DFT results

PBE+U run on strontium scandium titanium oxide (SrSc₂TiO₆) (R32) (remark: doubtful) finished: hole effective mass (harmonic mean over directions) = 1.638 mₑ
DFT (PBE) run on Na₃BiSbCl₉ (P3m1) finished: hole effective mass (harmonic mean over directions) = 0.710 mₑ
DFT (PBE) run on inverse spinel magnesium gallate (Imma), under uniaxial strain of +2.25% in the [001] direction, other dimensions fixed (remark: doubtful: the differences between the cells may be largely numerical noise or rounding) finished: hole effective mass (harmonic mean over directions) = 1.524 mₑ
DFT (PBEsol) run on TaNbSb₂O₁₀ (Pm) finished: hole effective mass (harmonic mean over directions) = 2.387 mₑ
DFT (PBEsol) run on wurtzite GaN (P63mc), +3% biaxial strain in the (0001) plane, other dimensions held finished: hole effective mass (harmonic mean over directions) = 0.293 mₑ, strain energy = 28.97 meV per atom, mean in-plane normal stress in the tension-positive convention = 12.73 GPa [observed: unstrained GaN (hexagonal, P63mc): hole mass = 0.8 m_e (300 K)]
revPBE+D3(BJ) run on indium gallium nitride (InGaN₂) (Cm), uniaxially strained by -1.5% along [001] finished: hole effective mass (harmonic mean over directions) = 0.214 mₑ
DFT (PBEsol) run on Al₃P₂As (P3m1) finished: hole effective mass (harmonic mean over directions) = 0.381 mₑ
DFT (PBE) run on GeSc₂SeTe₃ (Imm2) finished: hole effective mass (harmonic mean over directions) = 0.402 mₑ
rev-vdW-DF2 run on tungsten molybdenum selenide (W₃MoSe₈) (P6̄m2), at the lattice parameters of W₃MoS₈ finished: hole effective mass (harmonic mean over directions) = 0.887 mₑ
PBE+D3 run on SnSiO₄ (P4̄2₁m) finished: hole effective mass (harmonic mean over directions) = 1.628 mₑ
DFT (LDA) run on Ga₃PAs₂ (Pmm2) finished: hole effective mass (harmonic mean over directions) = 0.112 mₑ
DFT (PBEsol) run on indium aluminum oxide (InAlO₃) (R3c), under biaxial strain of +0.5% in the (112̄0) plane finished: hole effective mass (harmonic mean over directions) = 2.588 mₑ, strain energy = 0.415 meV per atom, mean in-plane normal stress in the tension-positive convention = 1.607 GPa